First-principles data

We ran r2SCAN, static, by perturbation theory on AlLiO6Te2 (P21, no. 4) and found that its static second-harmonic d coefficient for like polarizations in the most favorable direction is 4.68 pm/V and its static powder SHG coefficient is 3.92 pm/V.